| Formula | Space group | Case | Method | Remark | Result |
|---|---|---|---|---|---|
| Cu | Fm-3m | Rh on Cu's site at the 1/2⟨110⟩ 60° dislocation, Burgers vector 1/2⟨110⟩, line along ⟨110⟩, glide plane (111), one defect per 7.6 Å of line | r2SCAN on PBEsol geometries | this method missed its lab check | defect–dislocation binding energy, positive for attraction 0.09 eV |
| RuH(PF2)2 adsorbed on Ru(0001) | - | - | r2SCAN+rVV10//rev-vdW-DF2 | the same calculation in rev-vdW-DF2 missed its lab check; some starts fell apart, so it may be short-lived | ΔEf [Ru(s), HF(g), PH3(g), H2(g) reference] -5.50 eV |
| substrate-free ZrO2 film with a thickness of 8 cation layers, cut parallel to the (101) plane of the polar Pca21 crystal | - | polarized along c, with F⁻ adsorbates on the positive surface and fluorine substituted for oxygen on the negative, each at a coverage of 2 per 37 Å² | r2SCAN+rVV10 | not checked against measurements | cation Bader charge averaged over cation layer 1 (layer 1 at the positive polar face) 2.65 e; cation Bader charge averaged over cation layer 2 (layer 1 at the positive polar face) 2.68 e; cation Bader charge averaged over cation layer 3 (layer 1 at the positive polar face) 2.67 e; cation Bader charge averaged over cation layer 4 (layer 1 at the positive polar face) 2.68 e; cation Bader charge averaged over cation layer 5 (layer 1 at the positive polar face) 2.68 e; cation Bader charge averaged over cation layer 6 (layer 1 at the positive polar face) 2.67 e |
| cyclic CH(SiI)CHCHCHCH adsorbed on Si-terminated CoSi2(111) | - | - | rev-vdW-DF2 | - | q_Bader(ads) -0.86 e; ΔΦ_ads at an area of 1.12 nm² per adsorbate -0.45 eV; upper end of the adsorbate's harmonic vibrational spectrum 3102 cm-1 |
| aqueous Ga(OH)F(H2O)-OGa(OH)2(H2O) + F⁻ reaction (Ga–O cleavage, Ga2O3 cluster model) | - | with 3 extra explicit water molecules and 1 M etchant, route where the new group first attaches to the metal | PBE0-D3(BJ)/SMD//B3LYP-D4 | this method missed its lab check; the change with temperature is unreliable; the metal has fewer neighbors than in many solids, so may react far more easily than its film; the metal may hold too few waters; ωB97M-V's barriers on metals are below measured ones; forms with a further bridge, which can be much lower, were left out | per-bond log10 TST rate (rate in s⁻¹) for 1 M etchant at T = 80 °C 9.8 |
| amorphous In-Ga-Zn oxide (In:Ga:Zn = 2:1:1) | - | O atom (bonded to 1 In, 1 Ga and 1 Zn; 2.66 Å from the defect) at interstitial H (charge -1; as H on metal; nearest metals In at 1.8 Å, Ga at 2.6 Å, Zn at 2.7 Å, Zn at 2.7 Å and In at 2.7 Å) | HSE06 on r2SCAN geometries | such values missed their lab check; a learned potential made the glass; usually not the lowest form at this charge; includes a lasting rearrangement of the glass | ¹⁷O quadrupolar coupling constant C_Q 5.92 MHz |
| clean β-Si3N4(0001) slab | - | surface N atom (bonded to 2 Si, and to Al of the adsorbate; 0.4 Å below the adsorbate-free surface's top heavy atom; one of 3 alike) beside reacted AlMe2Cl (split into Al (on N), 2 × CH3 (on Si) and Cl (on Si)), coverage = 0.67/nm2 | HSE06 ΔSCF on r2SCAN+rVV10 geometries | its lab check passed, but had no case like this; the surface is metastable, as it has a lower form; other products may be lower | N 1s XPS peak position on a binding-energy scale zeroed at the adsorbate-free surface's vacuum level and calibrated with one measured line 402.56 eV; N 1s binding energy shift relative to the substrate peak -0.10 eV |
| a-Al2O3 (7.2 OH/nm²) | - | surface Al atom (bonded to 5 O, and to O of the adsorbate; 2.0 Å below the adsorbate-free surface's top heavy atom) beside intact adsorbed butanal, coverage = 0.90/nm2 | PBEsol ΔSCF on r2SCAN+rVV10 geometries | one small patch, and a learned potential made the glass; the surface is metastable, as it has a lower form | Al 2p3/2 binding energy shift relative to the substrate peak 0.60 eV |
| Si3Ge:Sn (P-4m2, [Sn] = 2.5×10²⁰ cm⁻³, 0.694% of Si sites) | - | ordered alloy, periodic array of neutral dopants, site beside 2 Si and 2 Ge, at the undoped r2SCAN lattice, site symmetry mm2, no spin-orbit coupling | TASK on r2SCAN geometries | not checked against measurements; another form is close in energy, and other methods may prefer it | cell volume times rms matrix element of the dopant potential between conduction states separated by 0.38 Å⁻¹ and lying 0.18 eV from the band edge 22 eV Å³ |
| antipolar orthorhombic (Pbca) Hf0.5Zr0.5O2 with Ga on 6.25% of the cation sites and compensating vacancies on 1.56% of the O sites | - | clamped to the polar phase's (001) plane at +2% biaxial strain, in its own lowest orientation, one quasi-random Hf15Zr15Ga2O63 cell | r²SCAN | not checked against measurements | energy difference from the polar Pca2_1 film, E − E_film(Pca2_1) 2.5 meV per formula unit |
| the reaction PH2* → PH* + H* on Al-terminated RuAl(100) | - | - | r2SCAN+rVV10//rev-vdW-DF2 | the same calculation in rev-vdW-DF2 missed its lab check; the saddle has no imaginary mode on a rigid slab | intrinsic activation energy of the surface step, from the adsorbed reactant 0.51 eV |
| amorphous SiO2 with 4.1 OH per nm² | - | reaction O-H* + Ru(dmbd)(CO)3 → O-Ru(CO)3(dmbd·H)* (Ru(dmbd)(CO)3 = tricarbonyl(2,3-dimethylbutadiene)ruthenium) at a full inhibitor layer of trimethoxy(propyl)silane (bound by Si(nPr)(OMe)3 + H* → SiC5H13O2* + CH4O; 2.8 per nm²), less one molecule per cell,, 1.45 nm² cell | optB88-vdW//r2SCAN+rVV10 | not checked against measurements; one patch of a glass that a learned potential made; the slab has a lower form | adsorbed-product state energy with respect to the isolated reactants -0.10 eV |
| gas-phase dissociation MgCp(NHMe)⁺ → MgCp⁺ + NHMe | - | - | ωB97M-V//ωB97X-D3(BJ) | not checked against measurements | dissociation energy at 0 K 2.34 eV |
| gaseous Al(allyl) | - | name: (allyl)aluminium | r2SCAN-D4//ωB97X-D3(BJ) | not checked against measurements | ionisation energy (vertical) 7.89 eV; IE_ad (rearranged cation structure) 7.56 eV |
| fully strained In0.5Ga0.5P epilayer on GaAs(001) | - | In atom (bonded to 4 P at 2.53 Å; 2.1 Å into the In0.5Ga0.5P from the interface) in a stack | r2SCAN ΔSCF on HSE06 geometries | atoms' shifts narrowly missed their lab check; one small model of the interface; the alloy is an ordered stand-in | In 3d chemical shift from the average binding energy in the bulk-like region of the In0.5Ga0.5P -0.01 eV |
| SiO adsorbed on tetragonal MoSi2(110) with mixed Mo/Si termination | - | - | rev-vdW-DF2 | - | d_min(O–Si), adsorbate O to surface Si 1.77 Å; d_min(O–Mo), adsorbate O to surface Mo 2.26 Å; shortest Si_ads–Si_surf distance 2.38 Å; d_min(Si–Mo), adsorbate Si to surface Mo 2.57 Å; intramolecular O–Si bond length of the adsorbed species 1.78 Å |